Calculated properties

When the (1 1 0) surface plane of Mg<sub>2</sub>La<sub>3</sub>In [P4/mmm] (5.5 Å thick film) is calculated with r2SCAN+rVV10, the density of states within about 0.2 eV of the Fermi energy is 1.140 states/eV per atom. When the (1 1 0) surface plane of Ru<sub>3</sub>CoNiAl<sub>5</sub> [P4mm] (8.3 Å thick film) is calculated with DFT (LDA), the density of states within about 0.2 eV of the Fermi energy is 0.825 states/eV per atom. When a (10-10) slab of Cu<sub>2</sub>Al (thickness ≈ 11 Å, indexed as {211} in the underlying cubic cell) is calculated with DFT-PBEsol, the density of states within about 0.2 eV of the Fermi energy is 0.337 states/eV per atom. When the (0 0 1) surface plane of AgCuSb [P4/nmm] (12.6 Å thick film) is calculated with DFT (LDA) (remark: doubtful), the density of states within about 0.2 eV of the Fermi energy is 0.457 states/eV per atom. When the (1 0 0) surface plane of SrMg<sub>2</sub>InSn [I4mm] (9.3 Å thick film) is calculated with AM05 (remark: doubtful), the density of states within about 0.2 eV of the Fermi energy is 0.354 states/eV per atom. We ran r2SCAN+rVV10 on Ba2ScO4 [I4/mmm] and found that its density of states within about 0.2 eV of the Fermi energy is 1.129 states/eV per atom. We ran DFT-r2SCAN on the (101) surface of Ti6CSb2 [Fm-3m] (4.8 Å film) and found that its density of states within about 0.2 eV of the Fermi energy is 1.132 states/eV per atom. When the (1 1 0) surface plane of WRu<sub>2</sub>Al [P4/mmm] (6.3 Å thick film) is calculated with vdW-DF2, the density of states within about 0.2 eV of the Fermi energy is 0.944 states/eV per atom. We ran DFT-r2SCAN on MgLaPd<sub>2</sub>Zn [I-4m2] and found that its density of states within about 0.2 eV of the Fermi energy is 0.467 states/eV per atom. We ran DFT-PBEsol on ScHfRhZn [P4mm] and found that its density of states within about 0.2 eV of the Fermi energy is 0.796 states/eV per atom, its average v<sub>F</sub> is 3.208 10⁵ m/s, its G<sub>VRH</sub> is 41.55 GPa, its VRH Young's modulus is 111.9 GPa, its single-crystal elastic constant C11 is 147.0 GPa and its single-crystal elastic constant C12 is 115.6 GPa. We ran DFT-r2SCAN on the (1 0 0) surface plane of IrCo<sub>7</sub>Ni<sub>2</sub> [C2/m] (6.2 Å thick film) and found that its density of states within about 0.2 eV of the Fermi energy is 0.938 states/eV per atom, its spin polarization around the Fermi energy is -63.29 % and its largest atomic spin magnetic moment is 2.045 Bohr magnetons. We ran DFT-HSE06 on a (100) slab of V<sub>2</sub>Al<sub>3</sub> (≈9-Å-thick layer, film plane {310} in the underlying cubic frame, outermost Al exchanged for In) and found that its density of states within about 0.2 eV of the Fermi energy is 0.566 states/eV per atom. We ran DFT (LDA) on the (11-20) surface of Zr2CS MAX phase [P63/mmc] (6.8 Å film) and found that its density of states within about 0.2 eV of the Fermi energy is 0.557 states/eV per atom. We ran DFT-PBEsol on a (100) film of Hf2TaSi2 (about 14 Å thick (on the ordered crystal's own axes), with Nb for the outermost Hf) and found that its density of states within about 0.2 eV of the Fermi energy is 0.736 states/eV per atom. We ran DFT-PBEsol on the (1 1 0) surface plane of ordered PdIn<sub>0.75</sub>Al<sub>0.25</sub> [P4/mmm] (4.4 Å thick film) (remark: doubtful) and found that its density of states within about 0.2 eV of the Fermi energy is 0.447 states/eV per atom. When the (10-10) surface plane of HfAuAl [P-62m] (17.5 Å thick film) is calculated with DFT-r2SCAN, the density of states within about 0.2 eV of the Fermi energy is 0.469 states/eV per atom. We ran DFT-HSE06 on the (0 1 0) surface plane of Ni<sub>3</sub>Te<sub>2</sub>Se<sub>4</sub> [C2/m] (3.7 Å thick film) and found that its density of states within about 0.2 eV of the Fermi energy is 0.485 states/eV per atom. When the (1 1 0) surface plane of MgYPd<sub>2</sub> [P4/mmm] (9.5 Å thick film) is calculated with r2SCAN+D3(BJ), the density of states within about 0.2 eV of the Fermi energy is 0.385 states/eV per atom. When the (1 0 0) surface plane of Y<sub>4</sub>SiGeS<sub>2</sub> [I-4m2] (5.6 Å thick film) is calculated with optB88-vdW, the density of states within about 0.2 eV of the Fermi energy is 0.105 states/eV per atom. We ran DFT-PBEsol on Hf<sub>2</sub>NiAg<sub>3</sub> [P4mm] and found that its density of states within about 0.2 eV of the Fermi energy is 0.438 states/eV per atom, its spin polarization around the Fermi energy is 0.94 %, its G<sub>VRH</sub> is 44.33 GPa, its VRH Young's modulus is 120.8 GPa, its single-crystal elastic constant C11 is 167.1 GPa and its single-crystal elastic constant C12 is 149.7 GPa. We ran TASK on the (0001) surface plane of Rh<sub>2</sub>In<sub>3</sub> [P-3m1] (10.9 Å thick film) and found that its density of states within about 0.2 eV of the Fermi energy is 0.473 states/eV per atom. When a (1 0 0) slab of BaCuCrAs2 [I-4m2] (film thickness 6.1 Å) is calculated with DFT-HSE06, the density of states within about 0.2 eV of the Fermi energy is 0.207 states/eV per atom and the largest atomic spin magnetic moment is 3.404 Bohr magnetons. We ran DFT-HSE06 on the (1 1 0) surface plane of HfNbMn<sub>2</sub> [Fm-3m] (6.5 Å thick film) and found that its density of states within about 0.2 eV of the Fermi energy is 0.650 states/eV per atom, its spin polarization around the Fermi energy is -38.68 % and its largest atomic spin magnetic moment is 3.488 Bohr magnetons. When the (11-20) surface plane of Hf<sub>4</sub>GaGeC<sub>2</sub> [P-6m2] (8.2 Å thick film) is calculated with HISS, the density of states within about 0.2 eV of the Fermi energy is 0.474 states/eV per atom.